Computed values

| Compound | Theory | Energy difference ΔE with respect to the starting configuration [eV] |
|---|---|---|
| Si: silicon with 2 P added and 1 Si removed, structure 9bf8d1 | PBEsol | -0.40 |
| HfO2: polar orthorhombic HfO2 with 1 Al added, and 1 Hf and 2 O removed, in charge state +1, structure be6bdc | PBEsol | 0.02 |